Calculated properties

tetragonal As1 Ba2 Bi1 Cd2 F2 [P4mm, No. 99] | PBE | mh* (harmonic average over directions) 0.249 m₀
orthorhombic As1 In6 P5 [C222, No. 21], biaxially strained by +1.2% in the (001) plane | r²SCAN | mh* (harmonic average over directions) 0.134 m₀ | strain energy 2.043 meV/atom | direction-averaged in-plane stress σip (positive for tension) 1.049 GPa
In3Al2GaP3As3 [Cm] | PBE | mh* (harmonic average over directions) 0.133 m₀
Li4TeSeO8 [Amm2], +3% biaxial strain in the (001) plane, other dimensions held | PBEsol (remark: doubtful) | mh* (harmonic average over directions) 2.961 m₀
monoclinic Bi1 Na1 O2 [C2/m, No. 12] | PBEsol | mh* (harmonic average over directions) 4.787 m₀
trigonal Al1 As2 Ga2 P1 [P3m1, No. 156], biaxially strained by +0.75% in the (11-20) plane | PBEsol | mh* (harmonic average over directions) 0.139 m₀ | strain energy 1.220 meV/atom | direction-averaged in-plane stress σip (positive for tension) 1.182 GPa
rock-salt magnesium sulphide | PBE | mh* (harmonic average over directions) 0.497 m₀
Br2 Hf1 P2 Zr1, two-dimensional (2D) nanosheet, fixed HfZrP2Cl2 cell | PBE (remark: doubtful) | mh* (harmonic average over directions) 0.726 m₀